Calculated properties

Formula	Case	Functional	Remark	Thermodynamically stable charge state for EF at the GaN valence band maximum [e]	Stable charge state at the CBM of GaN [e]
interstitial H near the interface of SiO2 on GaN(1-100)	1.9 Å into the amorphous SiO2 from interface 2, bonded to 1 O at charge +1, bonded to 1 Si at charge -1	HSE06	one site in one model; shallow levels aren't counted; its depth differs with its charge	1	-1